Computed values

Within r²SCAN, Mg9ZnIn2 (space group P4/mmm) is found to have an imaginary dielectric function ε2 (interband only) at 3 eV of 5.5 and an imaginary dielectric function ε2 (interband only) at 5 eV of 0.95.

Within r2SCAN+rVV10, the strontium tin antimonide SrSn2Sb (space group P4/mmm, No. 123) is found to have an imaginary dielectric function ε2 (interband only) at 0.5 eV of 75, an imaginary dielectric function ε2 (interband only) at 0.75 eV of 66, an imaginary dielectric function ε2 (interband only) at 1 eV of 57, an imaginary dielectric function ε2 (interband only) at 1.25 eV of 41, an imaginary dielectric function ε2 (interband only) at 1.5 eV of 33 and an imaginary dielectric function ε2 (interband only) at 2 eV of 17.

intermetallic Ag5Au2Zn (space group Pbam, No. 55) was studied in r²SCAN, where its imaginary dielectric function ε2 (interband only) at 3 eV equals 2.5 and its imaginary dielectric function ε2 (interband only) at 5 eV equals 4.3.

the silver bismuth oxide Ag3Bi4O12 (space group Im-3, No. 204) was studied in r²SCAN, where its imaginary dielectric function ε2 (interband only) at 3 eV equals 3.4 and its imaginary dielectric function ε2 (interband only) at 5 eV equals 5.9.

La4GeSiSe2 (space group Imma) was studied in r2SCAN+rVV10, where its imaginary dielectric function ε2 (interband only) at 3 eV equals 7.9 and its imaginary dielectric function ε2 (interband only) at 5 eV equals 7.6.

the magnesium hafnium telluride MgHf4Te8 (space group R-3m, No. 166) was studied in r2SCAN+rVV10, where its imaginary dielectric function ε2 (interband only) at 0.5 eV equals 7.5, its imaginary dielectric function ε2 (interband only) at 0.75 eV equals 2.3, its imaginary dielectric function ε2 (interband only) at 1 eV equals 3.6, its imaginary dielectric function ε2 (interband only) at 1.25 eV equals 8.6, its imaginary dielectric function ε2 (interband only) at 1.5 eV equals 12 and its imaginary dielectric function ε2 (interband only) at 2 eV equals 7.8.

the lanthanum gold gallium silicide La2Au4GaSi3 (space group P-4m2, No. 115) was studied in r²SCAN, where its imaginary dielectric function ε2 (interband only) at 3 eV equals 13 and its imaginary dielectric function ε2 (interband only) at 5 eV equals 7.5.

the copper titanium sulfide CuTiS3 (space group Pnma, No. 62) was studied in r²SCAN, where its imaginary dielectric function ε2 (interband only) at 3 eV equals 6.2 and its imaginary dielectric function ε2 (interband only) at 5 eV equals 5.7.

Within r²SCAN, LaTc2Si2B (space group P4/mmm, No. 123) is found to have an imaginary dielectric function ε2 (interband only) at 0.5 eV of 38, an imaginary dielectric function ε2 (interband only) at 0.75 eV of 32, an imaginary dielectric function ε2 (interband only) at 1 eV of 40, an imaginary dielectric function ε2 (interband only) at 1.25 eV of 34, an imaginary dielectric function ε2 (interband only) at 1.5 eV of 22 and an imaginary dielectric function ε2 (interband only) at 2 eV of 17.

intermetallic LaMgSnBi (space group Pmmm, No. 47) was studied in r2SCAN+rVV10, where its imaginary dielectric function ε2 (interband only) at 3 eV equals 12 and its imaginary dielectric function ε2 (interband only) at 5 eV equals 6.6.

Within r²SCAN, HfZrNi (space group Fmmm) is found to have an imaginary dielectric function ε2 (interband only) at 3 eV of 13 and an imaginary dielectric function ε2 (interband only) at 5 eV of 6.8.

Within r²SCAN, TiPdAu4 (space group C2/m) is found to have an imaginary dielectric function ε2 (interband only) at 3 eV of 14 and an imaginary dielectric function ε2 (interband only) at 5 eV of 8.6.

Within r²SCAN, intermetallic ScPdCuZn (space group F-43m, No. 216) is found to have an imaginary dielectric function ε2 (interband only) at 0.5 eV of 100, an imaginary dielectric function ε2 (interband only) at 0.75 eV of 50, an imaginary dielectric function ε2 (interband only) at 1 eV of 27, an imaginary dielectric function ε2 (interband only) at 1.25 eV of 12, an imaginary dielectric function ε2 (interband only) at 1.5 eV of 6.2 and an imaginary dielectric function ε2 (interband only) at 2 eV of 3.0.

Mg4NbRh5 (space group P4/mmm) was studied in r²SCAN, where its imaginary dielectric function ε2 (interband only) at 0.5 eV equals 94, its imaginary dielectric function ε2 (interband only) at 0.75 eV equals 54, its imaginary dielectric function ε2 (interband only) at 1 eV equals 31, its imaginary dielectric function ε2 (interband only) at 1.25 eV equals 28, its imaginary dielectric function ε2 (interband only) at 1.5 eV equals 21 and its imaginary dielectric function ε2 (interband only) at 2 eV equals 16.

WRh2Cu (space group Pmmn) was studied in r²SCAN, where its imaginary dielectric function ε2 (interband only) at 0.5 eV equals 64, its imaginary dielectric function ε2 (interband only) at 0.75 eV equals 63, its imaginary dielectric function ε2 (interband only) at 1 eV equals 37, its imaginary dielectric function ε2 (interband only) at 1.25 eV equals 37, its imaginary dielectric function ε2 (interband only) at 1.5 eV equals 31 and its imaginary dielectric function ε2 (interband only) at 2 eV equals 35.

pyrite-type SiP2 (space group Pa-3) was studied in r²SCAN, where its imaginary dielectric function ε2 (interband only) at 3 eV equals 22 and its imaginary dielectric function ε2 (interband only) at 5 eV equals 21.

Heusler YbAu2In was studied in r²SCAN, where its imaginary dielectric function ε2 (interband only) at 0.5 eV equals 162, its imaginary dielectric function ε2 (interband only) at 0.75 eV equals 97, its imaginary dielectric function ε2 (interband only) at 1 eV equals 61, its imaginary dielectric function ε2 (interband only) at 1.25 eV equals 41, its imaginary dielectric function ε2 (interband only) at 1.5 eV equals 21 and its imaginary dielectric function ε2 (interband only) at 2 eV equals 9.0.

La5As4Se (space group C2/m, No. 12) was studied in r2SCAN+rVV10, where its imaginary dielectric function ε2 (interband only) at 0.5 eV equals 0.19, its imaginary dielectric function ε2 (interband only) at 0.75 eV equals 0.08, its imaginary dielectric function ε2 (interband only) at 1 eV equals 0.07, its imaginary dielectric function ε2 (interband only) at 1.25 eV equals 0.19, its imaginary dielectric function ε2 (interband only) at 1.5 eV equals 1.9 and its imaginary dielectric function ε2 (interband only) at 2 eV equals 7.2.

Within r²SCAN, intermetallic Ta3Be2 (space group P4/mbm, No. 127) is found to have an imaginary dielectric function ε2 (interband only) at 0.5 eV of 77, an imaginary dielectric function ε2 (interband only) at 0.75 eV of 45, an imaginary dielectric function ε2 (interband only) at 1 eV of 31, an imaginary dielectric function ε2 (interband only) at 1.25 eV of 23, an imaginary dielectric function ε2 (interband only) at 1.5 eV of 20 and an imaginary dielectric function ε2 (interband only) at 2 eV of 13.

Within r²SCAN, Sm2Rh3Ge (space group R-3m) is found to have an imaginary dielectric function ε2 (interband only) at 3 eV of 14 and an imaginary dielectric function ε2 (interband only) at 5 eV of 8.5.

Within r2SCAN+rVV10, the strontium zinc arsenide SrZn3As3 (space group P6_3/m, No. 176) is found to have an imaginary dielectric function ε2 (interband only) at 3 eV of 6.2 and an imaginary dielectric function ε2 (interband only) at 5 eV of 11.

the zirconium gallium germanide Zr4GaGe7 (space group I-4m2, No. 119) was studied in r²SCAN, where its imaginary dielectric function ε2 (interband only) at 0.5 eV equals 38, its imaginary dielectric function ε2 (interband only) at 0.75 eV equals 34, its imaginary dielectric function ε2 (interband only) at 1 eV equals 36, its imaginary dielectric function ε2 (interband only) at 1.25 eV equals 34, its imaginary dielectric function ε2 (interband only) at 1.5 eV equals 33 and its imaginary dielectric function ε2 (interband only) at 2 eV equals 26.

intermetallic Ca3Ni7Sn2 (space group R-3m, No. 166) was studied in r²SCAN, where its imaginary dielectric function ε2 (interband only) at 0.5 eV equals 87, its imaginary dielectric function ε2 (interband only) at 0.75 eV equals 54, its imaginary dielectric function ε2 (interband only) at 1 eV equals 40, its imaginary dielectric function ε2 (interband only) at 1.25 eV equals 27, its imaginary dielectric function ε2 (interband only) at 1.5 eV equals 22 and its imaginary dielectric function ε2 (interband only) at 2 eV equals 14.

Within r²SCAN, intermetallic TaMo4 (space group I4/mmm, No. 139) is found to have an imaginary dielectric function ε2 (interband only) at 3 eV of 23 and an imaginary dielectric function ε2 (interband only) at 5 eV of 20.

the tantalum ruthenium zinc boride Ta2Ru5ZnB2 (space group P4/mbm, No. 127) was studied in r²SCAN, where its imaginary dielectric function ε2 (interband only) at 0.5 eV equals 35, its imaginary dielectric function ε2 (interband only) at 0.75 eV equals 18, its imaginary dielectric function ε2 (interband only) at 1 eV equals 19, its imaginary dielectric function ε2 (interband only) at 1.25 eV equals 20, its imaginary dielectric function ε2 (interband only) at 1.5 eV equals 22 and its imaginary dielectric function ε2 (interband only) at 2 eV equals 25.

Within r²SCAN, intermetallic BaAg3 (space group Pnma, No. 62) is found to have an imaginary dielectric function ε2 (interband only) at 3 eV of 5.0 and an imaginary dielectric function ε2 (interband only) at 5 eV of 4.2.

Within r2SCAN+rVV10, the scandium tin telluride ScSnTe3 (space group P2_1/m, No. 11) is found to have an imaginary dielectric function ε2 (interband only) at 0.5 eV of 4.1, an imaginary dielectric function ε2 (interband only) at 0.75 eV of 11, an imaginary dielectric function ε2 (interband only) at 1 eV of 14, an imaginary dielectric function ε2 (interband only) at 1.25 eV of 11, an imaginary dielectric function ε2 (interband only) at 1.5 eV of 11 and an imaginary dielectric function ε2 (interband only) at 2 eV of 9.7.

Within r²SCAN, NbPd2Ag (space group P4/mmm) is found to have an imaginary dielectric function ε2 (interband only) at 3 eV of 20 and an imaginary dielectric function ε2 (interband only) at 5 eV of 8.2.

Within r²SCAN, intermetallic Sr3Rh4Ga4 (space group I-43m, No. 217) is found to have an imaginary dielectric function ε2 (interband only) at 3 eV of 9.3 and an imaginary dielectric function ε2 (interband only) at 5 eV of 5.6.

Within r²SCAN, Sc3Ag4Ge2Si2 (space group Immm, No. 71) is found to have an imaginary dielectric function ε2 (interband only) at 3 eV of 18 and an imaginary dielectric function ε2 (interband only) at 5 eV of 8.2.

Within r²SCAN, intermetallic ScMg14Zr (space group P4/mmm, No. 123) is found to have an imaginary dielectric function ε2 (interband only) at 3 eV of 11 and an imaginary dielectric function ε2 (interband only) at 5 eV of 1.6.

Within r²SCAN, the hafnium rhodium platinum boride Hf2Rh4Pt2B (space group I4/mmm, No. 139) is found to have an imaginary dielectric function ε2 (interband only) at 0.5 eV of 29, an imaginary dielectric function ε2 (interband only) at 0.75 eV of 23, an imaginary dielectric function ε2 (interband only) at 1 eV of 18, an imaginary dielectric function ε2 (interband only) at 1.25 eV of 18, an imaginary dielectric function ε2 (interband only) at 1.5 eV of 29 and an imaginary dielectric function ε2 (interband only) at 2 eV of 21.